- Si-substituted Hf0.5Zr0.5O2 (monoclinic, P21/c) with a Si cation fraction of 6.25%, coherent with the (111) plane of the polar phase at -1% biaxial strain, in its own most stable orientation, one SQS supercell (Hf15Zr15Si2O64): r2SCAN+rVV10 (remark: not checked against measurements; the monoclinic phase is strongly distorted) energy relative to the polar Pca21 film -4.3 meV per formula unit
- tetragonal (P42/nmc) ZrO2 with Ca on 3.12% of the cation sites and compensating vacancies on 1.56% of the O sites, clamped to the polar phase's (001) plane at -2% biaxial strain, in its own lowest orientation, one quasi-random Zr31CaO63 cell: HSE06 on r2SCAN+rVV10 geometries (remark: the same calculation in r2SCAN+rVV10 missed its lab check) energy relative to the polar Pca21 film 11.1 meV per formula unit
- tetragonal (P42/nmc) Hf0.5Zr0.5O2 with Gd on 6.25% of the cation sites and compensating vacancies on 1.56% of the O sites, clamped to the polar phase's (111) plane at +3% biaxial strain, in its own lowest orientation, one quasi-random Hf15Zr15Gd2O63 cell: r²SCAN (remark: the same calculation in r2SCAN+rVV10 missed its lab check; the tetragonal cell is distorted, and is tetragonal only on average) energy relative to the polar Pca21 film -3.4 meV per formula unit
- orthorhombic antipolar HfO2 (space group No. 61, Pbca) containing titanium on 6.25% of its cation sites, coherent with the (111) plane of the polar phase at -3% biaxial strain, in its own most stable orientation, one SQS supercell (Hf30Ti2O64): LDA (remark: not checked against measurements) energy relative to the polar Pca21 film -29.5 meV per formula unit
- t-phase ZrO2 (P42/nmc) with 3.12% Sr (cation-site basis) and 1.56% compensating O vacancies (O-site basis), coherent with the (001) plane of the polar phase at -1% biaxial strain, in its own most stable orientation, one SQS supercell (Zr31SrO63): r2SCAN+rVV10 (remark: this method missed its lab check) energy relative to the polar Pca21 film 20.5 meV per formula unit
- antipolar orthorhombic (Pbca) HfO2 with Ba on 3.12% of the cation sites and compensating vacancies on 1.56% of the O sites, clamped to the polar phase's (001) plane at +3% biaxial strain, in its own lowest orientation, one quasi-random Hf31BaO63 cell: LDA (remark: not checked against measurements) energy relative to the polar Pca21 film -44.0 meV per formula unit
- HfO2 in the orthorhombic Pbcn structure with 6.25% Si substitution on the cation sublattice, coherent with the (001) plane of the polar phase at -2% biaxial strain, in its own most stable orientation, one SQS supercell (Hf30Si2O64): r2SCAN+rVV10 (remark: not checked against measurements) energy relative to the polar Pca21 film -5.3 meV per formula unit
- Pca2₁ ZrO2 with 6.25% Y on cation sites, compensated by vacancies on 1.56% of O sites, coherent with the (001) plane of the polar phase at -2% biaxial strain, in its own most stable orientation, one SQS supercell (Zr30Y2O63): HSE06 on r2SCAN+rVV10 geometries (remark: not checked against measurements) energy relative to the polar Pca21 film -21.3 meV per formula unit
- antipolar orthorhombic (Pbca) Hf0.5Zr0.5O2 with Mg on 3.12% of the cation sites and compensating vacancies on 1.56% of the O sites, clamped to the polar phase's (001) plane at -2% biaxial strain, in its own lowest orientation, one quasi-random Zr16Hf15MgO63 cell: GGA-PBEsol (remark: not checked against measurements) energy relative to the polar Pca21 film -41.0 meV per formula unit
- tetragonal polymorph of HfO2 (P42/nmc) with cerium replacing 6.25% of the host cations, coherent with the (111) plane of the polar phase at -3% biaxial strain, in its own most stable orientation, one SQS supercell (Hf30Ce2O64): HSE06 on r2SCAN+rVV10 geometries (remark: the same calculation in r2SCAN+rVV10 missed its lab check; the tetragonal cell is distorted, and is tetragonal only on average) energy relative to the polar Pca21 film -57.1 meV per formula unit
- non-polar orthorhombic (Pbcn) HfO2 with uncompensated vacancies on 3.12% of the O sites, sharing the in-plane lattice of the polar phase's (001) film at 0% biaxial strain, in the orientation where its own energy is lowest, Hf32O62 computational cell: HSE06 on r2SCAN+rVV10 geometries (remark: not checked against measurements) energy relative to the polar Pca21 film 36.7 meV per formula unit
- antipolar orthorhombic Pbca ZrO2 with a magnesium cation fraction of 3.12% and a compensating oxygen-vacancy concentration of 1.56% of O sites, coherent with the (111) plane of the polar phase at +1% biaxial strain, in its own most stable orientation, one SQS supercell (Zr31MgO63): r²SCAN (remark: not checked against measurements) energy relative to the polar Pca21 film 0.2 meV per formula unit
- antipolar orthorhombic Pbca ZrO2 with a gadolinium cation fraction of 6.25% and a compensating oxygen-vacancy concentration of 1.56% of O sites, coherent with the (001) plane of the polar phase at -2% biaxial strain, in its own most stable orientation, one SQS supercell (Zr30Gd2O63): LDA (remark: not checked against measurements) energy relative to the polar Pca21 film -37.6 meV per formula unit
- tetragonal polymorph of Hf0.5Zr0.5O2 (P42/nmc) with cerium replacing 6.25% of the host cations, coherent with the (111) plane of the polar phase at +1% biaxial strain, in its own most stable orientation, one SQS supercell (Hf15Zr15Ce2O64): GGA-PBEsol (remark: the same calculation in r2SCAN+rVV10 missed its lab check) energy relative to the polar Pca21 film 35.7 meV per formula unit
- polar orthorhombic (Pca21) ZrO2 with Ce on 6.25% of the cation sites, clamped to the polar phase's (001) plane at +1% biaxial strain, in its own lowest orientation, one quasi-random Zr30Ce2O64 cell: HSE06 on r2SCAN+rVV10 geometries (remark: not checked against measurements) energy relative to the polar Pca21 film -5.1 meV per formula unit
- antipolar orthorhombic (Pbca) Hf0.5Zr0.5O2 with La on 6.25% of the cation sites and compensating vacancies on 1.56% of the O sites, clamped to the polar phase's (111) plane at -1% biaxial strain, in its own lowest orientation, one quasi-random Hf15Zr15La2O63 cell: LDA (remark: not checked against measurements) energy relative to the polar Pca21 film -8.2 meV per formula unit
- polar o-phase (Pca21) HfO2 containing uncompensated O vacancies at a site concentration of 1.56%, sharing the in-plane lattice of the polar phase's (111) film at 0% biaxial strain, in the orientation where its own energy is lowest, Hf32O63 computational cell: GGA-PBEsol (remark: not checked against measurements) energy relative to the polar Pca21 film 0.0 meV per formula unit
- tetragonal P42/nmc Hf0.5Zr0.5O2, coherent with the (001) plane of the polar phase at -2% biaxial strain, in its own most stable orientation, one SQS supercell (Hf16Zr16O64): LDA (remark: the same calculation in r2SCAN+rVV10 missed its lab check) energy relative to the polar Pca21 film 29.5 meV per formula unit
- polar Pca2₁ orthorhombic ZrO2, polar-phase (001) in-plane lattice, ε_∥ = 0%, this phase in its lowest-energy epitaxial orientation: RPA@r2SCAN on r2SCAN+rVV10 geometries (remark: not checked against measurements) energy relative to the polar Pca21 film 0.0 meV per formula unit
- Pca2₁ HfO2 with 3.12% Mg on cation sites, compensated by vacancies on 1.56% of O sites, coherent with the (111) plane of the polar phase at -2% biaxial strain, in its own most stable orientation, one SQS supercell (Hf31MgO63): r²SCAN (remark: not checked against measurements) energy relative to the polar Pca21 film 0.0 meV per formula unit
- orthorhombic antipolar Hf0.5Zr0.5O2 (space group No. 61, Pbca) containing titanium on 6.25% of its cation sites, coherent with the (111) plane of the polar phase at +2% biaxial strain, in its own most stable orientation, one SQS supercell (Hf15Zr15Ti2O64): LDA (remark: not checked against measurements) energy relative to the polar Pca21 film -0.6 meV per formula unit
- Ca-doped m-Hf0.5Zr0.5O2 (P21/c), 3.12 cat% Ca, with 1.56% compensating O vacancies, coherent with the (001) plane of the polar phase at +3% biaxial strain, in its own most stable orientation, one SQS supercell (Zr16Hf15CaO63): r2SCAN+rVV10 (remark: not checked against measurements) energy relative to the polar Pca21 film -97.2 meV per formula unit
- antipolar orthorhombic Pbca ZrO2 with a scandium cation fraction of 6.25% and a compensating oxygen-vacancy concentration of 1.56% of O sites, coherent with the (111) plane of the polar phase at -3% biaxial strain, in its own most stable orientation, one SQS supercell (Zr30Sc2O63): r2SCAN+rVV10 (remark: not checked against measurements) energy relative to the polar Pca21 film -17.3 meV per formula unit
- Ti-substituted ZrO2 (monoclinic, P21/c) with a Ti cation fraction of 6.25%, coherent with the (111) plane of the polar phase at 0% biaxial strain, in its own most stable orientation, one SQS supercell (Zr30Ti2O64): r2SCAN+rVV10 (remark: not checked against measurements; the monoclinic phase is strongly distorted) energy relative to the polar Pca21 film 28.6 meV per formula unit
- Pca2₁ HfO2 with 3.12% Sr on cation sites, compensated by vacancies on 1.56% of O sites, coherent with the (111) plane of the polar phase at +3% biaxial strain, in its own most stable orientation, one SQS supercell (Hf31SrO63): GGA-PBEsol (remark: not checked against measurements) energy relative to the polar Pca21 film 0.0 meV per formula unit
- Ca-doped m-HfO2 (P21/c), 3.12 cat% Ca, with 1.56% compensating O vacancies, coherent with the (001) plane of the polar phase at -1% biaxial strain, in its own most stable orientation, one SQS supercell (Hf31CaO63): LDA (remark: not checked against measurements) energy relative to the polar Pca21 film -32.8 meV per formula unit
- m-phase HfO2 with P21/c symmetry, polar-phase (001) in-plane lattice, ε_∥ = +2%, this phase in its lowest-energy epitaxial orientation: r2SCAN+rVV10 (remark: not checked against measurements) energy relative to the polar Pca21 film -77.5 meV per formula unit
- tetragonal (P42/nmc) ZrO2 with Si on 6.25% of the cation sites, clamped to the polar phase's (001) plane at -3% biaxial strain, in its own lowest orientation, one quasi-random Zr30Si2O64 cell: r2SCAN+rVV10 (remark: this method missed its lab check; the tetragonal cell is distorted, and is tetragonal only on average) energy relative to the polar Pca21 film -68.9 meV per formula unit
- Ge-substituted Hf0.5Zr0.5O2 (monoclinic, P21/c) with a Ge cation fraction of 6.25%, coherent with the (001) plane of the polar phase at -1% biaxial strain, in its own most stable orientation, one SQS supercell (Hf15Zr15Ge2O64): r²SCAN (remark: not checked against measurements) energy relative to the polar Pca21 film -33.9 meV per formula unit
- polar orthorhombic (Pca21) ZrO2 with Ba on 3.12% of the cation sites and compensating vacancies on 1.56% of the O sites, clamped to the polar phase's (001) plane at +1% biaxial strain, in its own lowest orientation, one quasi-random Zr31BaO63 cell: HSE06 on r2SCAN+rVV10 geometries (remark: not checked against measurements) energy relative to the polar Pca21 film -5.5 meV per formula unit
- tetragonal (P42/nmc) Hf0.5Zr0.5O2 with Al on 6.25% of the cation sites and compensating vacancies on 1.56% of the O sites, clamped to the polar phase's (111) plane at -1% biaxial strain, in its own lowest orientation, one quasi-random Hf15Zr15Al2O63 cell: LDA (remark: the same calculation in r2SCAN+rVV10 missed its lab check; the tetragonal cell is distorted, and is tetragonal only on average) energy relative to the polar Pca21 film -3.2 meV per formula unit